LaZrZn4 (P6/mmm, No. 191) / r²SCAN / ε_1 at 633 nm: 1.3 / ε_2 at 633 nm: 17
PtAlSi (F-43m) / r²SCAN / ε_1 at 633 nm: -5.8 / ε_2 at 633 nm: 2.3